First-principles data

DFT (PBEsol) predicts that Pt2CoSc3 (space group P4/mmm) (under 12 GPa pressure) has a N(E) within ~0.2 eV of EF of 0.626 states/eV per atom and a near-EF spin polarization of -6.42 %.
DFT (PBEsol) predicts that an atomically thin sheet of VCl3 has a N(E) within ~0.2 eV of EF of 0.963 states/eV per atom, a near-EF spin polarization of 100 % and a highest spin moment of any atom of 1.775 μB.
HISS predicts that InCd6Sb (space group I4/mmm) (cell parameters taken from Au6InSb) (remark: doubtful) has a N(E) within ~0.2 eV of EF of 0.279 states/eV per atom.
DFT (PBEsol) gives Cr2Ta3 (space group I4/mmm) (cell parameters taken from V3Cr2) a N(E) within ~0.2 eV of EF of 0.672 states/eV per atom.
MVS gives Ni6CrSb (space group P4/mmm) a N(E) within ~0.2 eV of EF of 1.136 states/eV per atom, a near-EF spin polarization of 50.70 % and a highest spin moment of any atom of 2.896 μB.
WC gives ordered Hf0.5Ti0.5Cl3 (space group Fm-3m) a N(E) within ~0.2 eV of EF of 0.590 states/eV per atom, a near-EF spin polarization of 96.37 % and a highest spin moment of any atom of 1.313 μB.
HSE03+SOC gives PtNiNb2 (space group Pmm2) (under 2 GPa pressure) a N(E) within ~0.2 eV of EF of 0.797 states/eV per atom and a mean magnitude of the group velocity on the Fermi surface of 3.731 10⁵ m/s.
WC gives InPd (space group C2/m) a N(E) within ~0.2 eV of EF of 0.370 states/eV per atom.